Crystal & Space group & System & Method & Result \\
\hline
WRu2Li & Fm-3m & on the lattice of WRu2Zn & DFT (LDA) & density of states within about 0.2 eV of the Fermi energy 0.743 states/eV per atom; ⟨v$_F$⟩ 4.031 10⁵ m/s \\
VTa$_2$B$_4$ & Immm, #71 & - & DFT-PBEsol & softest optical mode frequency at q = 0 (negative if unstable) 156.7 cm⁻¹; total EPC strength λ 0.352; mean free path l$_e$ of conduction electrons at 300 K 8.719 nm \\